Calculated properties

Crystal, System, Theory, Remark, Work function of the uncoated surface [eV]
bare (111)-oriented aluminum surface, "ordered monolayer of the carboxylic acid C12H24O3 (R-COOH → RCOO* + ½ H2, R = 11-hydroxyundecyl), packing density 4.84 molecules/nm², 1 per supercell", optB88-vdW on rev-vdW-DF2 geometries, not checked against measurements; noisy by about 0.05 eV, 4.26
bare Ag(111), "ordered monolayer of the carboxylic acid C12H24O3 (R-COOH → RCOO* + ½ H2, R = 11-hydroxyundecyl), 3.97 molecules per nm², 2 per cell", optB88-vdW on rev-vdW-DF2 geometries, not checked against measurements; noisy by about 0.05 eV, 4.79
bare (111)-oriented nickel surface, "ordered monolayer of C6H6O (R-OH → RO* + ½ H2, R = phenyl), packing density 3.85 molecules/nm², 2 per supercell", BEEF-vdW on rev-vdW-DF2 geometries, not checked against measurements, 5.27
bare Ru(0001), "ordered monolayer of the carboxylic acid C19H38O2 (R-COOH → RCOO* + ½ H2, R = octadecyl), 5.29 molecules per nm², 1 per cell", optB88-vdW on rev-vdW-DF2 geometries, not checked against measurements; noisy by about 0.05 eV, 5.32
"bare CoSi2(111), ending in a Si-Co-Si trilayer", "ordered monolayer of the amine C18H39N (R-NH2 → RNH2*, R = octadecyl), packing density 4.1 molecules/nm², 2 per supercell", optB88-vdW on rev-vdW-DF2 geometries, not checked against measurements; noisy by about 0.05 eV, 5.32
bare RuAl(110) surface, "ordered monolayer of the thiol C11H24OS (R-SH → RS* + ½ H2, R = 11-hydroxyundecyl), packing density 3.19 molecules/nm², 2 per supercell", optB88-vdW on rev-vdW-DF2 geometries, not checked against measurements; r2SCAN+rVV10's magnetism here may be an artefact; noisy by about 0.05 eV, 4.92
bare (111)-oriented rhodium surface, "ordered monolayer of the phosphonic acid C18H39O3P (R-PO(OH)2 → RPO3H* + ½ H2, R = octadecyl), packing density 3.22 molecules/nm², 1 per supercell", optB88-vdW on rev-vdW-DF2 geometries, not checked against measurements; noisy by about 0.05 eV, 5.46
bare Mo(110), "ordered monolayer of the carboxylic acid C7H5F9O2 (R-COOH → RCOO* + ½ H2, R = 1H,1H,2H,2H-perfluorohexyl), 3.58 molecules per nm², 1 per cell", rev-vdW-DF2, not checked against measurements, 4.86
bare (110)-oriented tantalum surface, "ordered monolayer of the carboxylic acid C8H8O2 (R-COOH → RCOO* + ½ H2, R = benzyl), packing density 3.72 molecules/nm², 2 per supercell", optB88-vdW on rev-vdW-DF2 geometries, not checked against measurements; noisy by about 0.05 eV, 4.99
bare (0001)-oriented titanium surface, "ordered monolayer of the carboxylic acid C7H6O2 (R-COOH → RCOO* + ½ H2, R = phenyl), packing density 4.49 molecules/nm², 2 per supercell", BEEF-vdW on rev-vdW-DF2 geometries, not checked against measurements; r2SCAN+rVV10's magnetism here may be an artefact, 4.53
bare (111)-oriented iridium surface, "ordered monolayer of the phosphonic acid C6H6F9O3P (R-PO(OH)2 → RPO3H* + ½ H2, R = 1H,1H,2H,2H-perfluorohexyl), packing density 2.62 molecules/nm², 1 per supercell", BEEF-vdW on rev-vdW-DF2 geometries, not checked against measurements, 5.72
bare Co(0001), "ordered monolayer of the phosphonic acid C6H6F9O3P (R-PO(OH)2 → RPO3H* + ½ H2, R = 1H,1H,2H,2H-perfluorohexyl), 3.81 molecules per nm², 2 per cell", optB88-vdW on rev-vdW-DF2 geometries, not checked against measurements; noisy by about 0.05 eV, 5.23
bare (110)-oriented copper surface, "ordered monolayer of the thiol C4H10S (R-SH → RS* + ½ H2, R = butyl), packing density 5.58 molecules/nm², 1 per supercell", r2SCAN+rVV10 on rev-vdW-DF2 geometries, not checked against measurements, 4.55
bare (110)-oriented tungsten surface, "ordered monolayer of the carboxylic acid C8H8O2 (R-COOH → RCOO* + ½ H2, R = benzyl), packing density 4.72 molecules/nm², 2 per supercell", rev-vdW-DF2, not checked against measurements, 5.07
bare RuO2(110) surface, "ordered monolayer of the amine C8H19N (R-NH2 → RNH2*, R = octyl), packing density 5.1 molecules/nm², 2 per supercell", optB88-vdW on rev-vdW-DF2 geometries, not checked against measurements; r2SCAN+rVV10's magnetism here may be an artefact; noisy by about 0.05 eV, 5.75